With r2SCAN ΔSCF on r2SCAN+rVV10 geometries, we obtain for a surface Hf atom (bonded to 5 O, and to F of the adsorbate; 1.4 Å below the adsorbate-free surface's top heavy atom) beside reacted XeF2 (split into Xe (on Hf) and 2 × F (on Hf)) on clean monoclinic HfO₂(1̄11) surface (coverage 0.76 × 10¹⁴ cm⁻²) (remark: its lab check passed, but had no case like this; other products may be lower; less sure for a transition metal in a compound) a Hf 4f7/2 chemical shift referenced to the substrate's own Hf 4f7/2 line of 0.09 eV, a Hf 4f7/2 XPS shift due to initial-state effects, measured from the substrate's own peak of -0.12 eV and a relaxation contribution to the Hf 4f7/2 chemical shift with respect to the substrate peak of 0.21 eV.